Calculated properties

Task: estimate the DFT (PBEsol) result for the In2Ca4O(110) surface [#141] (8.6 Å slab).
Answer: surface energy 0.87 J m⁻²

Task: estimate the r2SCAN meta-GGA result for the Pd2Co5(001) surface [#12] (15.1 Å slab).
Answer: surface energy 1.79 J m⁻²

Task: estimate the r2SCAN meta-GGA result for the SnAuCu(100) surface [#139] (4.1 Å slab).
Answer: surface energy 0.88 J m⁻²

Q: What does optB88-vdW give for the (11-20) face of KN3 (potassium azide) [#166] (6.2 Å slab)?
A: The surface energy is 0.29 J m⁻².